Calculated properties

| Compound | Theory | Remark | Result |
|---|---|---|---|
| tetragonal Ba3In2O6(001)/cubic PbSe(100) interface | r2SCAN+rVV10 | - | work of separation 0.990 J/m²; shortest distance across 2.43 Å; interface dipole -1.43 eV |
| tetragonal HfH2(101)/hexagonal LaSeF(10-10) interface | r2SCAN+rVV10 | this method failed a lab check: work of separation | work of separation 0.609 J/m² |